Computed values

## RaYInO4(100) [Pca21, #29]
r2SCAN meta-GGA results
E_surf: 0.66 J/m^2

## ZnGaPS [R3m, #160]
the Bethe-Salpeter equation for an X-ray absorption spectrum (on r2SCAN's bands) results
remark: at one of S's 2 sites
Bethe–Salpeter S 1s photoabsorption cross section at the lowest-energy peak: 0.29 Mb

## BaCa3Ti4O12 [I4mm, #107]
r2SCANh results
remark: without LO-TO splitting
highest optical phonon frequency at Γ: 836 cm⁻¹

## LaTiN2 [P4/nmm, #129]
r2SCAN meta-GGA results
formation energy: -1.68 eV per atom

## TiV2O4 [C2/m, #12], temperature: 300, mass of: Ti, mass: 12.0
Boltzmann equation in PET-OMat, on a structure that the potential relaxed and DFT didn't, with Ti's mass set to 12 results
MLIP-BTE average phonon linewidth normalized by frequency at 300 K with mass substitution on one element: 2.92 %
proportion of lattice thermal conductivity due to intermode tunnelling at 300 K (Boltzmann transport, ML interatomic potential, modified mass for one element): 3.34 %
MLP-BTE ratio of four-phonon to total scattering for heat-conducting modes at T = 300 K, with the mass of one atomic species altered: 5.2 %
mean free path above which phonons carry half of the heat at 300 K (Boltzmann transport equation, machine-learned potential, altered mass for one element): 26.4 nm

## Ga3AsTeSe2 [Cm, #8]
rev-vdW-DF2 results
volume: 26.5 Å³/atom

## α-quartz GeO2 [P3121]
HSE06, of the electrons alone, at long wavelengths results
optical anisotropy Δn: 0.022
refractive index: 1.660
experiment: size of the birefringence 0.04 (hexagonal), refractive index 1.708 (crystalline, 4-coordinated Ge, at 589 nm, mean over crystal directions if anisotropic)

## BiAuSe [Pca21, #29]
strained cells' levels (r2SCAN, without spin-orbit coupling) results
deformation potential constant E1 for electrons: 1.2 eV

## double perovskite Sr2AlTaO6 [Fm-3m, #225]
PBE0 results
bandgap calculated with the PBE0 hybrid functional: 6.00 eV

## Sc3MoN4 [I-43m]
r2SCAN meta-GGA results
volumetric mass density: 5.47 g/cm^3
energy relative to the most stable decomposition products: -35 meV/atom
atomisation energy per atom: 6.41 eV per atom

## PbZrO3(010) [Amm2, #38]
r2SCAN meta-GGA results
E_surf: 1.17 J/m^2

## Hf2AlSi [Amm2]
r2SCAN meta-GGA results
total magnetic moment per atom: 0.00 μB/atom

## Na2Ni3O5 [P-1, #2], temperature: 300, mass of: Na, mass: 92.0
Boltzmann equation in r2SCAN+U, with Na's mass set to 92 results
average frequency-normalised phonon broadening at 300 K from Boltzmann transport in r2SCAN+U with a modified mass for one element: 1.40 %
relative coherence contribution to the lattice thermal conductivity at 300 K (BTE, r2SCAN+U, mass of one element modified): 5.21 %
τ_4ph⁻¹/τ_tot⁻¹ of heat-carrying modes (300 K, BTE, r²SCAN+U, modified mass for one element): 5.3 %
phonon mean free path at 50% cumulative lattice thermal conductivity at 300 K (BTE, r2SCAN+U, one element's mass changed): 46.8 nm

## α″-Fe8N
r2SCAN, with independent particles results
film extinction coefficient at 248 nm: 2.38
refractive index n of the film at 248 nm: 1.46

## Na2N2F [R-3m], (10-14) surface
r2SCAN+rVV10 results
work function: 1.24 eV

## SrSi6N8 [Imm2]
Boltzmann equation in r2SCAN results
off-diagonal fraction κOD/κL at 300 K (BTE, r2SCAN): 2.64 %
r2SCAN Boltzmann-transport lattice thermal conductivity anisotropy (highest/lowest direction) at 300 K: 1.49
smallest principal value of the lattice thermal conductivity tensor at 300 K from the Boltzmann transport equation with r²SCAN: 11.54 W/m·K
mean phonon Γ/ω at 300 K (r2SCAN BTE): 0.88 %
average κL (r2SCAN, 300 K): 14.0 W/m·K

## ScZr2Te4 [C2/m]
r2SCAN+rVV10 results
volumetric mass density: 6.37 g/cm^3
energy relative to the most stable decomposition products: 6 meV/atom
atomisation energy per atom: 4.94 eV per atom
electronic density of states at the Fermi level N(EF): 0.46 per eV per atom

## Zr6Sn2O(201) [P4/mnc, #128]
DFT (PBEsol) results
work function: 3.75 eV

## TlV2Cl8 [P-1]
HSE06 hybrid DFT results
calculated band gap: 0.15 eV

## Rb2As3 [Fmmm, #69]
r2SCAN+rVV10 results
formation energy: -0.54 eV per atom

## Mg2Pd4AlSn(11-20) [R-3m, #166]
r2SCAN meta-GGA results
E_surf: 1.12 J/m^2

## MoSi2-type Hf2Cu [I4/mmm], (103) surface
r2SCAN meta-GGA results
E_surf: 1.95 J/m^2

## Ca3SnN3 [R-3], (0001) surface
r2SCAN meta-GGA results
E_surf: 0.88 J/m^2

## hexagonal GaTe [P63/mmc]
r2SCAN, of the electrons alone, at long wavelengths results
optical anisotropy Δn: 0.441
refractive index: 2.884